DFT results

With HISS, we obtain for a C vacancy near the interface of SiO2 on the polar faces of 4H-SiC (model 3) (5.8 Å into the 4H-SiC from interface 2, the C face, (000-1), of 4H-SiC against SiO2, at a site bonded to 4 Si) (remark: one site in one model; shallow levels aren't counted) a stable charge with the Fermi level at the VBM of 4H-SiC of 2 e and a stable charge with the Fermi level at the CBM of 4H-SiC of -2 e.